Compound; System; Theory; Remark; Result
bare Si(111), with adatoms and rest atoms (2×2); "surface Si atom (bonded to 4 Si; level with the surface's top heavy atom; one of 3 alike)"; r2SCAN+rVV10; the real surface's full reconstruction is left out; "shortest Si-Si bond distance 2.40 Å; longest Si-Si bond distance 2.47 Å"
pristine (001) facet of C54-type TiSi₂; "surface Si atom (bonded to 3 Si and 4 Ti, and to O of the adsorbate; level with the adsorbate-free surface's top heavy atom) beside intact adsorbed acetic acid, θ = 0.64 nm⁻²"; r2SCAN+rVV10; "the thin slab distorts; the surface is metastable, as it has a lower form"; "shortest Si-Si bond distance 2.51 Å; longest Si-Si bond distance 2.61 Å; shortest Si–Ti bond 2.58 Å; largest bonded Si–Ti distance 2.98 Å; silicon–oxygen bond distance to the adsorbate 1.83 Å"